{"compound": "Hf3ZrTi2N6", "space_group": "P-1", "system": "-1.6% biaxial strain in the (001) plane", "method": "LDA", "DOS within ~0.4 eV of EF [states/eV per atom]": 0.354}
{"compound": "Ge3 Si5 Ti8", "space_group": "C2/m, monoclinic", "system": "-3% biaxial strain in the (100) plane", "method": "WC", "remark": "doubtful: the average over energy may be far from the value at the Fermi level itself, and can even change the other way", "DOS within ~0.4 eV of EF [states/eV per atom]": 0.552}
{"compound": "LaFe4As12", "space_group": "Im-3", "system": "on the lattice of LaFe4P12", "method": "optB86b-vdW", "remark": "doubtful", "DOS within ~0.4 eV of EF [states/eV per atom]": 0.308}
{"compound": "Mo2 Se2 Te6 W1 Zr1", "space_group": "Pm, monoclinic", "method": "LDA", "DOS within ~0.4 eV of EF [states/eV per atom]": 0.435}
{"compound": "TaMo3SeTe7", "space_group": "P3m1", "method": "rev-vdW-DF2", "remark": "doubtful", "DOS within ~0.4 eV of EF [states/eV per atom]": 0.285}
{"compound": "Sr2Pt5Zn5", "space_group": "Amm2", "method": "AM05", "DOS within ~0.4 eV of EF [states/eV per atom]": 0.383}
{"compound": "Hf2 Mo1 S5 Se3 W1", "space_group": "Pm, monoclinic", "method": "r²SCAN+D3(BJ)", "DOS within ~0.4 eV of EF [states/eV per atom]": 0.465}
{"compound": "Al6 Nb1 Ta1", "space_group": "C2/m, monoclinic", "system": "+0.8% uniaxial strain along [001]", "method": "r²SCAN", "DOS within ~0.4 eV of EF [states/eV per atom]": 0.140, "strain energy [meV/atom]": 0.829, "axial stress under uniaxial loading (tensile positive) [GPa]": 2.157}
{"compound": "Co9 Mo1 Ta2", "space_group": "R3m, rhombohedral", "system": "+1.6% biaxial strain in the (0001) plane", "method": "GGA-PBE", "DOS within ~0.4 eV of EF [states/eV per atom]": 0.985}
{"compound": "Pb3Si4C5Ge2", "space_group": "Cm", "system": "on the lattice of Sn3Si4C5Ge2", "method": "GGA-PBE", "DOS within ~0.4 eV of EF [states/eV per atom]": 0.235}
{"compound": "Mo1 S8 Ta1 W2", "space_group": "Pmm2, orthorhombic", "method": "GGA-PBEsol", "DOS within ~0.4 eV of EF [states/eV per atom]": 0.216}
{"compound": "Ge2 Mo1 Si2 W1", "space_group": "Cm, monoclinic", "system": "+2% biaxial strain in the (001) plane", "method": "GGA-PBEsol", "DOS within ~0.4 eV of EF [states/eV per atom]": 0.213, "strain energy [meV/atom]": 16.85, "avg. in-plane stress (+ = tension) [GPa]": 9.200}
{"compound": "Hf2 N3 V1", "space_group": "P-3m1, trigonal", "system": "+1.2% biaxial strain in the (11-20) plane", "method": "GGA-PBEsol", "DOS within ~0.4 eV of EF [states/eV per atom]": 0.496, "strain energy [meV/atom]": 3.579, "avg. in-plane stress (+ = tension) [GPa]": 4.976}
{"compound": "Mn3PtN", "space_group": "P-4m2", "method": "r²SCAN", "DOS within ~0.4 eV of EF [states/eV per atom]": 0.424, "largest on-site spin moment [μB]": 3.710}
{"compound": "Sr4Bi3", "space_group": "I-43d", "system": "+2.4% shear strain between [110] and [001]", "method": "GGA-PBE", "remark": "doubtful", "DOS within ~0.4 eV of EF [states/eV per atom]": 0.560}
{"compound": "Al2 B4 N5 P1", "space_group": "Amm2, orthorhombic", "method": "optB88-vdW", "DOS within ~0.4 eV of EF [states/eV per atom]": 0.120}
{"compound": "Ga2 In1 Mn3 Ni6", "space_group": "P-3m1, trigonal", "system": "+2.4% biaxial strain in the (0001) plane", "method": "GGA-PBEsol", "DOS within ~0.4 eV of EF [states/eV per atom]": 0.698, "spin polarization P close to the Fermi level [%]": -28.54, "largest on-site spin moment [μB]": 3.499}
{"compound": "MoNb5CN5", "space_group": "P3m1", "system": "at 8 GPa", "method": "GGA-PBEsol", "DOS within ~0.4 eV of EF [states/eV per atom]": 0.476}
{"compound": "Zr4GeSb7", "space_group": "Pm", "system": "+1.6% biaxial strain in the (001) plane, other dimensions held", "method": "LDA", "DOS within ~0.4 eV of EF [states/eV per atom]": 0.327}
{"compound": "As1 Bi1 Ga12 P6 Sb4", "space_group": "Cm, monoclinic", "system": "on the lattice of In12P6BiSb4As", "method": "LDA", "DOS within ~0.4 eV of EF [states/eV per atom]": 0.133}
{"compound": "AuFeOSe", "space_group": "Cmme", "method": "GGA-PBE", "DOS within ~0.4 eV of EF [states/eV per atom]": 0.693, "largest on-site spin moment [μB]": 3.228}
{"compound": "N6 Nb4 Ta1 Zr1", "space_group": "P3m1, trigonal", "method": "GGA-PBEsol", "DOS within ~0.4 eV of EF [states/eV per atom]": 0.449}
{"compound": "Hf2 Nb1 O8 Zr1", "space_group": "Amm2, orthorhombic", "system": "-0.5% biaxial strain in the (010) plane", "method": "rev-vdW-DF2", "remark": "doubtful: the average over energy may be far from the value at the Fermi level itself, and can even change the other way", "DOS within ~0.4 eV of EF [states/eV per atom]": 0.305}
{"compound": "Co3 Rh1", "space_group": "P-6m2, hexagonal", "system": "at 10 GPa", "method": "GGA-PBEsol", "DOS within ~0.4 eV of EF [states/eV per atom]": 1.123, "largest on-site spin moment [μB]": 1.572}